Sc3Sb2Te in #71, (011) surface plane, top layer a half layer of Te, then Sc by r2SCAN+rVV10 => direction-averaged surface stress (tensile positive) 0.2 N/m
spodumene (LiAlSi2O6), interstitial hydrogen atom (H_i), in the growth limit that most favours this defect by r2SCAN with HSE06 band edges => energy of defect formation with the Fermi level at the gap centre 1.63 eV